First-principles data

r2SCAN, against HSE06's band edges gives the point defect $\mathrm{P_{i}}$ in cubic AlP a donor ionization energy ΔE$_{D}$ from the conduction band edge of 0.98 eV, an acceptor CTL w.r.t. VBM of 1.45 eV and a distance of the deepest charge transition level from the closer band edge of 0.98 eV.
HSE06 hybrid DFT gives Sr2YbTaO6 in P21/c a calculated E$_{g}$ (direct) of 5.18 eV.
r2SCAN meta-GGA predicts that Cu2CdSnSe3S in Cm has a magnetic moment per atom of 0.00 μB per atom.
r2SCAN meta-GGA gives MgAg$_{2}$GeO$_{4}$ in I-4 a magnetic moment per atom of 0.00 μB per atom.